{"compound": "BiIrI6", "space_group": "C2", "method": "r²SCAN+rVV10", "mean Bader atomic volume of bismuth [Å^3]": 24.6, "mean Bader atomic volume of iridium [Å^3]": 18.6, "mean Bader atomic volume of iodine [Å^3]": 44.2}
{"compound": "AuZrF6", "space_group": "P-1", "method": "r²SCAN+rVV10", "mean Bader atomic volume of gold [Å^3]": 19.0, "mean Bader atomic volume of zirconium [Å^3]": 9.9, "mean Bader atomic volume of fluorine [Å^3]": 14.9}
{"compound": "Cs4Cu2BiAs", "space_group": "Amm2", "method": "r²SCAN+rVV10", "mean Bader atomic volume of cesium [Å^3]": 39.2, "mean Bader atomic volume of copper [Å^3]": 24.4, "mean Bader atomic volume of bismuth [Å^3]": 51.5, "mean Bader atomic volume of arsenic [Å^3]": 38.4}
{"compound": "Y3ScNi8", "space_group": "R3m", "method": "r2SCAN", "mean Bader atomic volume of yttrium [Å^3]": 14.3, "mean Bader atomic volume of scandium [Å^3]": 11.1, "mean Bader atomic volume of nickel [Å^3]": 15.2}
{"compound": "KTaS5", "space_group": "P21/c", "method": "r2SCAN", "mean Bader atomic volume of potassium [Å^3]": 22.0, "mean Bader atomic volume of tantalum [Å^3]": 11.5, "mean Bader atomic volume of sulfur [Å^3]": 26.8}
{"compound": "La2Pd2Pt4P", "space_group": "I4/mmm", "method": "r2SCAN", "mean Bader atomic volume of lanthanum [Å^3]": 18.8, "mean Bader atomic volume of palladium [Å^3]": 17.9, "mean Bader atomic volume of platinum [Å^3]": 21.0, "mean Bader atomic volume of phosphorus [Å^3]": 12.3}
{"compound": "Ca2CoZnC", "space_group": "P4/mmm", "method": "r2SCAN", "mean Bader atomic volume of calcium [Å^3]": 13.9, "mean Bader atomic volume of cobalt [Å^3]": 20.4, "mean Bader atomic volume of zinc [Å^3]": 30.2, "mean Bader atomic volume of carbon [Å^3]": 15.7}
{"compound": "Li6MoN4", "space_group": "P42/nmc", "method": "r2SCAN", "mean Bader atomic volume of lithium [Å^3]": 3.1, "mean Bader atomic volume of molybdenum [Å^3]": 12.1, "mean Bader atomic volume of nitrogen [Å^3]": 19.2}
{"compound": "Cs2SnTe4", "space_group": "Pnma", "method": "r²SCAN+rVV10", "mean Bader atomic volume of cesium [Å^3]": 39.8, "mean Bader atomic volume of tin [Å^3]": 25.3, "mean Bader atomic volume of tellurium [Å^3]": 46.4}
{"compound": "Ba11P10", "space_group": "I4/mmm", "method": "r²SCAN+rVV10", "mean Bader atomic volume of barium [Å^3]": 28.1, "mean Bader atomic volume of phosphorus [Å^3]": 33.8}
{"compound": "NbTeO5", "space_group": "P1", "method": "r2SCAN", "mean Bader atomic volume of niobium [Å^3]": 9.4, "mean Bader atomic volume of tellurium [Å^3]": 11.4, "mean Bader atomic volume of oxygen [Å^3]": 13.3}
{"compound": "Sr2Ag2In", "space_group": "C2/c", "method": "r2SCAN", "mean Bader atomic volume of strontium [Å^3]": 21.7, "mean Bader atomic volume of silver [Å^3]": 30.5, "mean Bader atomic volume of indium [Å^3]": 37.2}
{"compound": "Ba2PrRuO6", "space_group": "Fm-3m", "method": "r2SCAN", "mean Bader atomic volume of barium [Å^3]": 23.8, "mean Bader atomic volume of praseodymium [Å^3]": 16.0, "mean Bader atomic volume of ruthenium [Å^3]": 9.6, "mean Bader atomic volume of oxygen [Å^3]": 13.9}
{"compound": "YAgHg2F8", "space_group": "I422", "method": "r2SCAN", "mean Bader atomic volume of silver [Å^3]": 18.5, "mean Bader atomic volume of yttrium [Å^3]": 12.0, "mean Bader atomic volume of mercury [Å^3]": 17.7, "mean Bader atomic volume of fluorine [Å^3]": 13.3}
{"compound": "C18H22CuN4O8S2", "space_group": "P-1", "method": "r²SCAN+rVV10", "mean Bader atomic volume of nitrogen [Å^3]": 12.5, "mean Bader atomic volume of hydrogen [Å^3]": 5.0, "mean Bader atomic volume of copper [Å^3]": 10.8, "mean Bader atomic volume of carbon [Å^3]": 9.2, "mean Bader atomic volume of oxygen [Å^3]": 17.2, "mean Bader atomic volume of sulfur [Å^3]": 5.0}
{"compound": "MoFeSn", "space_group": "F-43m", "method": "r2SCAN", "mean Bader atomic volume of molybdenum [Å^3]": 16.7, "mean Bader atomic volume of iron [Å^3]": 13.8, "mean Bader atomic volume of tin [Å^3]": 19.4}
{"compound": "RbLaHgSe3", "space_group": "Cmcm", "method": "r²SCAN+rVV10", "mean Bader atomic volume of rubidium [Å^3]": 28.6, "mean Bader atomic volume of lanthanum [Å^3]": 21.8, "mean Bader atomic volume of mercury [Å^3]": 24.9, "mean Bader atomic volume of selenium [Å^3]": 37.5}
{"compound": "NdNi4Si", "space_group": "Cmmm", "method": "r2SCAN", "mean Bader atomic volume of neodymium [Å^3]": 17.4, "mean Bader atomic volume of nickel [Å^3]": 13.0, "mean Bader atomic volume of silicon [Å^3]": 13.6}
{"compound": "BaW16O42(P2O7)2", "space_group": "C2/m", "method": "r²SCAN+U", "mean Bader atomic volume of barium [Å^3]": 25.3, "mean Bader atomic volume of tungsten [Å^3]": 9.1, "mean Bader atomic volume of phosphorus [Å^3]": 2.8, "mean Bader atomic volume of oxygen [Å^3]": 14.9}
{"compound": "Ba2PtAg2", "space_group": "C2/m", "method": "r2SCAN", "mean Bader atomic volume of barium [Å^3]": 29.6, "mean Bader atomic volume of platinum [Å^3]": 32.5, "mean Bader atomic volume of silver [Å^3]": 31.3}
{"compound": "Ca4PdIn3", "space_group": "P4/mmm", "method": "r2SCAN", "mean Bader atomic volume of calcium [Å^3]": 15.0, "mean Bader atomic volume of palladium [Å^3]": 33.3, "mean Bader atomic volume of indium [Å^3]": 39.4}
{"compound": "CuInTiS3", "space_group": "Cmcm", "method": "r2SCAN", "mean Bader atomic volume of copper [Å^3]": 11.6, "mean Bader atomic volume of indium [Å^3]": 23.9, "mean Bader atomic volume of titanium [Å^3]": 9.2, "mean Bader atomic volume of sulfur [Å^3]": 23.6}
{"compound": "YRh3Ge2", "space_group": "Imma", "method": "r2SCAN", "mean Bader atomic volume of yttrium [Å^3]": 15.8, "mean Bader atomic volume of rhodium [Å^3]": 18.7, "mean Bader atomic volume of germanium [Å^3]": 14.1}
{"compound": "CaAg8", "space_group": "I4/mmm", "method": "r2SCAN", "mean Bader atomic volume of calcium [Å^3]": 12.6, "mean Bader atomic volume of silver [Å^3]": 19.3}
{"compound": "NaMgNiAtO6", "space_group": "P312", "method": "r²SCAN+U", "mean Bader atomic volume of sodium [Å^3]": 10.1, "mean Bader atomic volume of magnesium [Å^3]": 4.5, "mean Bader atomic volume of nickel [Å^3]": 9.1, "mean Bader atomic volume of astatine [Å^3]": 11.6, "mean Bader atomic volume of oxygen [Å^3]": 16.6}
{"compound": "Mg8NiZn2", "space_group": "C2/m", "method": "r2SCAN", "mean Bader atomic volume of magnesium [Å^3]": 8.4, "mean Bader atomic volume of nickel [Å^3]": 51.8, "mean Bader atomic volume of zinc [Å^3]": 45.4}
{"compound": "CaPd3As2", "space_group": "C2/m", "method": "r2SCAN", "mean Bader atomic volume of calcium [Å^3]": 13.6, "mean Bader atomic volume of palladium [Å^3]": 18.5, "mean Bader atomic volume of arsenic [Å^3]": 19.5}
{"compound": "NbRh4Ga5", "space_group": "P4/mmm", "method": "r2SCAN", "mean Bader atomic volume of niobium [Å^3]": 16.1, "mean Bader atomic volume of rhodium [Å^3]": 16.4, "mean Bader atomic volume of gallium [Å^3]": 11.9}
{"compound": "Fr4Ca3Cl10", "space_group": "I4/mmm", "method": "r²SCAN+rVV10", "mean Bader atomic volume of francium [Å^3]": 43.0, "mean Bader atomic volume of calcium [Å^3]": 12.7, "mean Bader atomic volume of chlorine [Å^3]": 34.2}
{"compound": "Ba3LaS4", "space_group": "P2/c", "method": "r²SCAN+rVV10", "mean Bader atomic volume of barium [Å^3]": 27.6, "mean Bader atomic volume of lanthanum [Å^3]": 23.0, "mean Bader atomic volume of sulfur [Å^3]": 34.2}
{"compound": "Sr2Cu2GaAlO7", "space_group": "Ima2", "method": "r²SCAN+U", "mean Bader atomic volume of strontium [Å^3]": 16.3, "mean Bader atomic volume of copper [Å^3]": 9.7, "mean Bader atomic volume of gallium [Å^3]": 9.7, "mean Bader atomic volume of aluminum [Å^3]": 3.6, "mean Bader atomic volume of oxygen [Å^3]": 13.6}
{"compound": "LaNiAgSn2", "space_group": "P4/nmm", "method": "r2SCAN", "mean Bader atomic volume of lanthanum [Å^3]": 23.3, "mean Bader atomic volume of nickel [Å^3]": 16.9, "mean Bader atomic volume of silver [Å^3]": 22.0, "mean Bader atomic volume of tin [Å^3]": 24.2}